DFT results

- KRb2Ag3O6 (P2/m): revTPSS electron band mass 0.75 m_e
- Cu3AsS4 (I-42m): TM electronic density of states near the Fermi level (within about 0.4 eV) 0.203 states/eV per atom
- Mg3CdZn2Te6 (Cm), neutral Cd(Mg) (site 3 of 3), 36 atoms per supercell, pure elements as reference: DFT (PBEsol) defect formation energy 0.88 eV
- SnSiN2 (Ima2): DFT (PBEsol) V/N 12.5 Å^3/atom
- Y5Sn3(101) surface (I4/mcm), 8.1 Å thick: HSE06 hybrid DFT calculated band gap 0.00 eV
- Mg4Cu5Zn (P4/mmm): r2SCAN meta-GGA electronic density of states near the Fermi level (within about 0.2 eV) 0.262 states/eV per atom
- Pb4SnSeTe4(110) surface (I4mm), 12.7 Å thick: vdW-DF3-opt1 valence band maximum below the vacuum level 4.56 eV
- Co2Pt2Ni3(101) surface (I4/mmm), 7.8 Å thick: r2SCAN meta-GGA average nearest-neighbour interatomic distance 2.421 Å, z_max − z_min of the slab's atomic positions 6.898 Å, shortest interatomic distance 2.329 Å
- HfTiPd4O12 (C2/m): HSE06 hybrid DFT calculated band gap 2.37 eV
- InGa5P6 (Pmm2), neutral P-on-Ga antisite (site 3 of 3), 24-atom cell, from the pure elements: r2SCAN meta-GGA defect formation energy 3.12 eV
- Pd4Cu3Ga2(10-10) surface (P-3m1), 10.9 Å thick: DFT (PBEsol) electronic density of states near the Fermi level (within about 0.2 eV) 0.317 states/eV per atom
- cubic Laves phase YbIr2, neutral N(i), supercell of 24 atoms, under iridium-rich conditions: MACE-MPA-0 (machine-learned potential) defect formation energy 0.77 eV
- D03 trimanganese silicide: DFT-LDA (remark: doubtful) electronic density of states near the Fermi level (within about 0.4 eV) 1.085 states/eV per atom, DOS spin polarization near EF 57.53 %, largest local spin magnetic moment μ_spin 2.101 μB; vs measured: ordered moment = 1.72 μB (DO3, for Mn, B site)
- PtSbSe (Pmn21): DFT-LDA (remark: doubtful: the average over energy may be far from the value at the Fermi level itself, and can even change the other way) electronic density of states near the Fermi level (within about 0.4 eV) 0.436 states/eV per atom
- Mg7ReP4N12 (P1), two widely spaced dopants: PBEsol0 calculated largest Eg near the Fermi energy 2.597 eV, calculated ε(lowest unoccupied) − ε(highest occupied) 2.597 eV, net spin magnetic moment per cell 6 μB, largest local spin magnetic moment μ_spin 1.570 μB
- AgCu8 (R-3): EAM (force field) bulk modulus 143 GPa